{"formula": "cubic double perovskite Sr2ZnWO6", "case": "pressurized to 2 GPa", "xc": "LDA", "CBM effective mass [mₑ]": 1.58}
{"formula": "CsNaNb2O6", "sg": "P4/mmm", "xc": "r²SCAN", "remark": "doubtful", "CBM effective mass [mₑ]": 0.42}
{"formula": "cubic K2PdF6", "sg": "Fm-3m, #225", "xc": "GGA-PBEsol", "CBM effective mass [mₑ]": 1.98}
{"formula": "orthorhombic ordered Sn0.75Si0.25O2", "sg": "Pmmm, #47", "case": "+1% (010) biaxial strain", "xc": "GGA-PBE", "CBM effective mass [mₑ]": 0.18}
{"formula": "monoclinic MgGeO3", "sg": "C2/m, #12", "xc": "GGA-PBE", "CBM effective mass [mₑ]": 0.35}
{"formula": "tetragonal BeCaO2", "sg": "I-42d, #122", "xc": "GGA-PBEsol", "remark": "doubtful", "CBM effective mass [mₑ]": 2.83}
{"formula": "trigonal WSSe", "sg": "P3m1, #156", "case": "-0.75% axial strain in the [11-20] direction", "xc": "GFN1-xTB (tight binding)", "CBM effective mass [mₑ]": 0.58}
{"formula": "SnSiO4", "sg": "P63", "xc": "GGA-PBE", "CBM effective mass [mₑ]": 0.59}
{"formula": "K2As4S7", "sg": "C2/c", "case": "on the lattice of K2Sb4S7", "xc": "GGA-PBEsol", "remark": "doubtful", "CBM effective mass [mₑ]": 1.39}
{"formula": "Ga6AlInP8", "sg": "Pm", "case": "-0.8% uniaxial strain along [010]", "xc": "GGA-PBE", "CBM effective mass [mₑ]": 0.12}
{"formula": "orthorhombic Ga2AlAs3", "sg": "C2221, #20", "xc": "GGA-PBE", "CBM effective mass [mₑ]": 0.04}
{"formula": "tetragonal SrPbHf2O6", "sg": "P4/mmm, #123", "case": "lattice parameters set to SrPbTi2O6 values", "xc": "LDA", "remark": "doubtful", "CBM effective mass [mₑ]": 0.87}
{"formula": "Pb2Zr7O16", "sg": "R-3", "xc": "GGA-PBEsol", "remark": "doubtful", "CBM effective mass [mₑ]": 0.84}
{"formula": "tetragonal Sn2ZrHfO6", "sg": "P4/mmm, #123", "xc": "GGA-PBE", "remark": "doubtful", "CBM effective mass [mₑ]": 0.25}
{"formula": "Li3VO4", "sg": "Pmn21", "case": "at 12 GPa", "xc": "GGA-PBEsol", "remark": "doubtful", "CBM effective mass [mₑ]": 3.18}
{"formula": "monoclinic BiGaS3", "sg": "P21/m, #11", "xc": "AM05", "CBM effective mass [mₑ]": 0.39}
{"formula": "rhombohedral Y2ScGaN4", "sg": "R-3m, #166", "case": "-4.5% uniaxial deformation along [1-100], cell otherwise fixed", "xc": "mBJ", "remark": "doubtful", "CBM effective mass [mₑ]": 0.40}
{"formula": "CsAg3O2", "sg": "P-3m1", "xc": "GGA-PBE", "CBM effective mass [mₑ]": 1.32}
{"formula": "monoclinic TiSi2O6", "sg": "C2, #5", "xc": "r²SCAN", "remark": "doubtful", "CBM effective mass [mₑ]": 6.54}
{"formula": "CaCH2O3Cl", "sg": "C2/m", "case": "-1% biaxial strain in the (001) plane", "xc": "r²SCAN", "remark": "doubtful", "CBM effective mass [mₑ]": 3.19}
{"formula": "orthorhombic ZrSi3O8", "sg": "Fmm2, #42", "xc": "r²SCAN", "CBM effective mass [mₑ]": 0.74}
{"formula": "rhombohedral ScSb3Se2Te4", "sg": "R3m, #160", "xc": "LDA", "remark": "doubtful: the gap is so narrow that the bands may be inverted", "CBM effective mass [mₑ]": 0.15}
{"formula": "monoclinic KAu3S2", "sg": "C2/m, #12", "case": "lattice parameters set to RbAu3S2 values", "xc": "GGA-PBE", "CBM effective mass [mₑ]": 0.37}
{"formula": "cubic TiSiO4", "sg": "F-43m, #216", "xc": "GGA-PBE", "CBM effective mass [mₑ]": 3.84}